Task: estimate the PBEsol result for Sc2Ta2Al3 (#191) (-0.5% biaxial strain in the (0001) plane).
Answer: strain perpendicular to the (0001) plane 0.217 %

Task: estimate the rev-vdW-DF2 result for Ge2SbGaTe5 (#156) (-0.75% biaxial strain in the (0001) plane).
Answer: strain perpendicular to the (0001) plane 0.841 %

Q: What does PBE give for LaBiAl2O6 (#155) (-1.5% biaxial strain in the (0001) plane)?
A: The strain perpendicular to the (0001) plane is 0.747 %.

Q: What does PBEsol give for Fe2Co (#155) (-0.75% biaxial strain in the (0001) plane)?
A: The strain perpendicular to the (0001) plane is 0.400 %.

Task: estimate the r2SCAN result for Pb2SbBr (#156) (+1.5% biaxial strain in the (0001) plane).
Answer: strain perpendicular to the (0001) plane -1.956 %

Q: What does PBEsol give for ordered Cd0.25Hg0.25Zn0.5S (#156) (+1.2% biaxial strain in the (0001) plane)?
A: The strain perpendicular to the (0001) plane is -0.882 %.

Q: What does PBEsol give for InGaNSb (#156) (-1% biaxial strain in the (0001) plane)?
A: The strain perpendicular to the (0001) plane is 0.795 %.

Task: estimate the PBEsol result for ordered Sc0.25In0.75N (#156) (+0.8% biaxial strain in the (0001) plane).
Answer: strain perpendicular to the (0001) plane -0.845 %

Task: estimate the PBE+D3(BJ) result for ordered GaTe0.5Se0.5 (#164) (+2.4% biaxial strain in the (0001) plane).
Answer: strain perpendicular to the (0001) plane -1.647 %

Task: estimate the PBE result for NbMo3N4 (#187) (+1% biaxial strain in the (0001) plane).
Answer: strain perpendicular to the (0001) plane -0.523 %

Q: What does PBE+D3(BJ) give for ordered W0.5Mo0.5Se2 (#187) (+0.75% biaxial strain in the (0001) plane)?
A: The strain perpendicular to the (0001) plane is -0.292 %.

Q: What does PBEsol give for La3Ir8Ag (#160) (+0.75% biaxial strain in the (0001) plane)?
A: The strain perpendicular to the (0001) plane is -0.599 %.

Task: estimate the PBEsol result for ordered ScIn0.5Ga0.5O3 (#164) (-0.8% biaxial strain in the (0001) plane).
Answer: strain perpendicular to the (0001) plane 0.498 %

Q: What does PBEsol give for ordered MgS0.5Te0.5 (#156) (-1% biaxial strain in the (0001) plane)?
A: The strain perpendicular to the (0001) plane is 1.069 %.

Q: What does PBEsol give for La2Ni4Zn3Ge3 (#191) (-1.2% biaxial strain in the (0001) plane)?
A: The strain perpendicular to the (0001) plane is 0.974 %.

Q: What does rev-vdW-DF2 give for MoSeTe (#164) (-2.4% biaxial strain in the (0001) plane)?
A: The strain perpendicular to the (0001) plane is 1.202 %.